Calculated properties

We ran PBEsol on O interstitial at the asymmetric 86° (8 $\bar{9}$ 1 5)/(4 $\bar{3}$ $\bar{1}$ $\bar{1}$5) grain boundary in hcp Ru (site at rank 89 of 143 in descending stability according to a machine-learned interatomic potential, solute atoms per area 0.97 nm⁻²) (remark: not checked against measurements; may depend on the cell's size) and found that its impurity segregation energy from the most stable site in the ruthenium bulk (negative if the impurity is bound) is -0.81 eV.